At the r2SCAN level, VTi3C3N (Amm2) shows a λ of 0.505 and an electron mean free path (EMFP) at 300 K of 4.587 nm. At the PBEsol level, Ti2SiGe3 (C2) shows a λ of 0.277 and an electron mean free path (EMFP) at 300 K of 11.47 nm. According to r2SCAN, Co2YB2 (Fddd) has a λ of 0.399 and an electron mean free path (EMFP) at 300 K of 4.767 nm. When Nb (Im-3m) is measured, the electron–phonon coupling constant is 0.98 (tunnelling). At the PBEsol level, niobium (Nb) (Im-3m) shows a λ of 1.410 and an electron mean free path (EMFP) at 300 K of 2.697 nm. As measured, Ta (Im-3m) has an electron–phonon coupling constant of 0.65 (empirical value). According to PBEsol, Ta (Pm-3n) has a λ of 0.639 and an electron mean free path (EMFP) at 300 K of 2.278 nm. At the r2SCAN level, MoNbTaP3 (Cm) shows a λ of 0.256 and an electron mean free path (EMFP) at 300 K of 8.900 nm. At the r2SCAN level, Nb5Ge (Cmmm) shows a λ of 0.569 and an electron mean free path (EMFP) at 300 K of 3.340 nm. At the r2SCAN level, IrTi (Cmmm) shows a λ of 0.506 and an electron mean free path (EMFP) at 300 K of 5.409 nm. At the r2SCAN level, ZrTaTi2Si4 (Pm) shows a λ of 0.410 and an electron mean free path (EMFP) at 300 K of 5.824 nm. At the r2SCAN level, AuSb (Cmcm) shows a λ of 0.474 and an electron mean free path (EMFP) at 300 K of 9.792 nm. According to PBEsol, RhV6Si (Pm-3) (remark: doubtful) has a λ of 1.181 and an electron mean free path (EMFP) at 300 K of 1.244 nm. At the r2SCAN level, PtIrLa (Imma) (fixed LaIrNi cell) shows a λ of 0.448 and an electron mean free path (EMFP) at 300 K of 4.297 nm.